First-principles data

## HgBeSe2 (space group #122)
r2SCAN+rVV10 results
incompressibility: 66 GPa

## HfV2O6 (space group #12)
r2SCAN+U results
incompressibility: 77 GPa

## Bi3FeO7 (space group #4)
r2SCAN+U results
incompressibility: 102 GPa

## ZrNbGa (space group #139)
r2SCAN results
incompressibility: 139 GPa

## Sc5ZrCo4 (space group Cm)
r2SCAN results
incompressibility: 75 GPa

## ordered CdGe0.5Si0.5P2 (space group #82)
r2SCAN+rVV10 results
incompressibility: 81 GPa

## InSiS3 (space group #162)
r2SCAN results
incompressibility: 26 GPa

## BaMg2P2 (space group #164)
r2SCAN results
incompressibility: 55 GPa

## AgCdInPo3 (space group #8)
r2SCAN+rVV10 results
incompressibility: 38 GPa

## paramelaconite (Cu4O3)
r2SCAN results
incompressibility: 140 GPa

## chalcopyrite MgSiAs2 (space group I-42d)
r2SCAN results
incompressibility: 66 GPa

## baghdadite (Ca3ZrSi2O9)
r2SCAN results
incompressibility: 114 GPa

## Na3Cu2FeO6 (space group #12)
r2SCAN+U results
incompressibility: 127 GPa

## BaMn2O4 (space group #60)
r2SCAN+U results
incompressibility: 90 GPa

## Sr5V3O13 (space group #176)
r2SCAN+U results
incompressibility: 74 GPa

## Ca3GeN3 (space group R-3)
r2SCAN results
incompressibility: 82 GPa